tetragonal P42/nmc HfO2 with Sc and V substituting 9.38% and 9.38% of the cations, respectively, relaxed lattice parameters and positions (zero stress), one Hf26Sc3V3O64 SQS, no configurational averaging | r2SCAN+rVV10 (remark: the tetragonal cell is distorted, and is tetragonal only on average; the cell is held, and may deform if free) | effective phonon frequency of the polar modes 215 1/cm
t-Hf0.5Zr0.5O2:Pr (P42/nmc) with 18.8% Pr on the cation sublattice and 4.69% charge-compensating V_O on the O sublattice, relaxed lattice parameters and positions (zero stress), one Hf13Zr13Pr6O61 SQS, no configurational averaging | r2SCAN+rVV10 (remark: the tetragonal cell is distorted, and is tetragonal only on average; the cell is held, and may deform if free; nearer to cubic than to tetragonal) | effective phonon frequency of the polar modes 242 1/cm
P42/nmc tetragonal Hf0.75Zr0.25O2 containing 6.25% silicon on the metal sites, relaxed lattice parameters and positions (zero stress), one Hf23Zr7Si2O64 SQS, no configurational averaging | r2SCAN+rVV10 (remark: the tetragonal cell is distorted, and is tetragonal only on average; the cell is held, and may deform if free) | effective phonon frequency of the polar modes 215 1/cm